Simulation summary

With DFT (r2SCAN), we obtain for monoclinic As2Ga6NPSb2 [#6] (remark: doubtful: the cell and its end members may not have kept one structure) a formation energy referenced to the Pm phases of Ga6NP3As2 and Ga6NSb3As2 of 33.43 meV atom⁻¹.

Calculations on monoclinic As2Ga6NP2Sb [#6] with SOGGA (remark: doubtful: it includes the strain energy of another functional's geometry) yield a formation energy referenced to the Pm phases of Ga6NP3As2 and Ga6NSb3As2 of 19.62 meV atom⁻¹.